| crystal | symmetry | case | functional | γ_surf [J m-2] |
|---|---|---|---|---|
| ζ′-Au5Sn | - | (01-12) slab | PBE | 0.58 |
| Ba2PtAu | Amm2 | (001) slab | PBE | 0.31 |